Calculated properties

Cu<sub>2</sub>Ni [P-3m1, No. 164] was studied in HSE, where its mean density of states in a window of roughly ±0.2 eV centred on E<sub>F</sub> equals 0.403 states/eV per atom and its average electron speed at the Fermi level equals 7.027 10⁵ m/s.
Within GGA-PBEsol, ScTa2Ru [Immm] (remark: without LO-TO splitting) is found to have a highest Γ-point phonon frequency of 267 cm⁻¹.